Calculated properties

Task: estimate the rev-vdW-DF2 result for the reaction cyclo[CH2CHCHCHCHCH]* → C6H6* + H* on Si-terminated Mo5Si3(110) (remark: this method missed its lab check).
Answer: activation barrier from the adsorbed reactant 0.85 eV